Simulation summary

We ran HSE06 on r2SCAN geometries on an O atom (bonded to 2 In and 1 Zn at 1.94 to 2.07 Å) in amorphous InGaZnO4 of low density (5.53 g/cm³) (defect-free, quenched sample 2) (remark: such values missed their lab check; a learned potential made the glass) and found that its ¹⁷O quadrupolar coupling constant C_Q is 5.64 MHz.

When Ga2O3 [C2/m] (β-gallia-type structure, axes b < c < a, β = 104°, in compression along [010], other stresses relaxed) is calculated with PBEsol (remark: past the first instability in r2SCAN), the true compressive stress at 12% compression is 43.6 GPa, the true compressive stress at 14% compression is 53.8 GPa, the true compressive stress at 16% compression is 65.2 GPa, the true compressive stress at 18% compression is 78.0 GPa, the true compressive stress at 20% compression is 93.0 GPa and the true compressive stress at 22% compression is 109.9 GPa.

We ran PBEsol with a finer k-mesh on r2SCAN+rVV10 geometries on a PbTiO3(001) thin-film capacitor (polar tetragonal P4mm phase) with Ir-terminated IrAl(001) electrodes at zero bias (short circuit) (16 cation planes thick, ending in TiO2 below and PbO above, CsCl-type IrAl strained to fit the film, abrupt single-domain model) (remark: not checked against measurements; the electrode is strained by up to 8.3%) and found that its energy difference between polarization states (up minus down) is -0.59 J m-2.

We ran ωB97X-D3(BJ) on gaseous OsS⁻ (quartet, anion of: osmium monosulfide) and found that its r(Os-S) is 2.095 Å.